First-principles data

Formula; Symmetry; Functional; Remark; Conduction-band effective mass [m₀]
PbHg2MgTe2S2; C2; r²SCAN; -; 0.34
MgCdZn2Se4; Amm2; r2SCAN+D3(BJ); -; 0.14
Mo3S5Te; Cm; HSE06+D3(BJ); -; 0.63
HgGaAlTe3Se; P1; GGA-PBEsol; doubtful; 0.12
Pb6SiO8; F-43m; GGA-PBEsol; -; 0.44
CuAgAl2Se4; I-4; GGA-PBEsol; -; 0.11
Cs3LiMoWO8; P3m1; r²SCAN; -; 2.79
In2Ga2AlSb5; Imm2; r²SCAN; -; 0.03
silver aluminum telluride; P42/m; GGA-PBEsol; -; 1.01
calcium indate; Cmcm; r2SCAN+D4; -; 0.27
NaAsS2; R-3m; r²SCAN; -; 0.24
Na2ScInI4Br2; P-1; GGA-PBEsol; doubtful; 0.86
CsBa2O6At; R-3; GGA-PBEsol; -; 0.69
KVBr5Cl; Imm2; GGA-PBEsol; doubtful; 1.38
Al4As3Sb; P3m1; SG4; -; 0.15
InGa4AsP4; R3m; OFR2; -; 0.10